clean β-Ga2O3(010) surface, B atom (in BCl2; bonded to 2 Cl, and to 2 O of the surface) of reacted BCl3 (split into BCl2 (on Ga and O) and Cl (on Ga)), adsorbed at an areal density of 0.73/nm² / PBEsol ΔSCF on r2SCAN+rVV10 geometries (remark: not checked against measurements; the surface is metastable, as it has a lower form; other products may be lower) / B 1s binding energy shift relative to B bonded to 3 Cl in gas-phase BCl3 -0.71 eV